Simulation summary

vdW-DF-cx predicts that Zn$_3$MoN$_4$ (Pmn2$_1$) (biaxial ε$_∥$ = -1%, (001) plane) has a strain energy per atom of 2.046 meV per atom and a mean in-plane stress σ$_∥$ (positive = tensile) of -2.882 GPa.